With r2SCAN+rVV10, we obtain for rhombohedral Au3 Pt3 Te8 (R-3m) a wavelength (dip in reflectance) of 580 nm and a reflectance (dip in reflectance) of 43 %.

With r2SCAN+rVV10, we obtain for tetragonal Co1 La4 Sb2 (I4/mmm) a wavelength (dip in reflectance) of 500 nm and a reflectance (dip in reflectance) of 38 %.

With DFT (r2SCAN), we obtain for tetragonal Fe1 Mn1 Ti2 (P4/mmm) a wavelength (dip in reflectance) of 650 nm and a reflectance (dip in reflectance) of 51 %.

Calculations on Na2HgPb (F-43m) with DFT (r2SCAN) yield a wavelength (dip in reflectance) of 400 nm and a reflectance (dip in reflectance) of 57 %.